DFT results

tetragonal GaIn$_{4}$P$_{4}$As in #119 | GGA-PBEsol | calculated smallest direct gap: 0.425 eV
IrNiSi2 in Pmm2 | PET-OMat-S (machine-learned potential) | lowest optical phonon at the zone centre (negative if imaginary): 116.9 cm⁻¹
trigonal Sn$_{2}$TiHfC$_{4}$ in #156, (11$\bar{2}$0) in-plane biaxial strain of -1% | GGA-PBEsol (remark: doubtful) | mean electronic relative permittivity: 12.22 | long-wavelength refractive index (mean over directions): 3.495
rhombohedral Ga$_{3}$InSb$_{2}$As$_{2}$ in #160 | PET-OMat-S (machine-learned potential) (remark: without LO-TO splitting) | highest zone-center phonon: 239 cm-1